When WC-type NbN in P-6m2, hexagonal (under 1.5 GPa) is calculated with HSE06 (remark: doubtful: it includes the strain energy of another functional's geometry), the enthalpy relative to the P63/mmc phase is -275.9 meV per atom.
When D03 Mn3Ga in Fm-3m (at 4 GPa) is calculated with BEEF-vdW (remark: doubtful: it includes the strain energy of another functional's geometry), the enthalpy relative to the P63/mmc phase is -54.36 meV per atom.
We ran sX-LDA on Pt₂In in Fm-3m, cubic (under 15 GPa) (remark: doubtful: it includes the strain energy of another functional's geometry) and found that its enthalpy relative to the P63/mmc phase is 420.3 meV per atom.
When ε-Mn (at 10 GPa, starting from hcp) is calculated with CHGNet 0.3.0 (machine-learned potential), the enthalpy relative to the P63/mmc phase is -3.83 meV per atom.